WC-type TaC (P-6m2, hexagonal) | PBEsol | density of states within about 0.2 eV of the Fermi energy: 0.805 states/eV per atom | mean Fermi speed: 3.766 10⁵ m/s
ZrTiVN3 (P3m1, trigonal), (11-20) surface plane, film 9.1 angstroms in thickness | PBE | density of states within about 0.2 eV of the Fermi energy: 0.508 states/eV per atom
B2 PtAl, (110) surface plane, film 4.3 angstroms in thickness | LDA | density of states within about 0.2 eV of the Fermi energy: 0.529 states/eV per atom
Mn (Fm-3m, cubic) | LDA (remark: doubtful) | density of states within about 0.2 eV of the Fermi energy: 1.548 states/eV per atom | mean Fermi speed: 3.935 10⁵ m/s
FeB4 (Pnnm), (010) surface, 5.3 Å film | LDA (remark: doubtful) | density of states within about 0.2 eV of the Fermi energy: 0.489 states/eV per atom
fcc Cu, (111) surface plane, film 22.7 angstroms in thickness | PBEsol | density of states within about 0.2 eV of the Fermi energy: 0.312 states/eV per atom
Ti (Fm-3m, cubic) | PBE | density of states within about 0.2 eV of the Fermi energy: 1.728 states/eV per atom | mean Fermi speed: 3.374 10⁵ m/s
Y2CO (R-3m, rhombohedral), (10-10) surface plane, film 6.0 angstroms in thickness | PBEsol | density of states within about 0.2 eV of the Fermi energy: 0.471 states/eV per atom
InAl4 (I4/mmm, tetragonal), (110) surface plane, film 6.3 angstroms in thickness | PBEsol (remark: doubtful) | density of states within about 0.2 eV of the Fermi energy: 0.467 states/eV per atom
Nb2Mo3 (C2/m, monoclinic), (110) surface plane, film 12.7 angstroms in thickness | LDA | density of states within about 0.2 eV of the Fermi energy: 0.808 states/eV per atom
CsCl-type NiMn, (110) surface plane, film 10.1 angstroms in thickness | vdW-DF2 | density of states within about 0.2 eV of the Fermi energy: 0.573 states/eV per atom | spin polarization near EF: -35.89 % | max. atomic spin moment ms: 3.827 μ_B
MoWN2 (P-6m2, hexagonal) | rev-vdW-DF2 | density of states within about 0.2 eV of the Fermi energy: 0.535 states/eV per atom | mean Fermi speed: 6.180 10⁵ m/s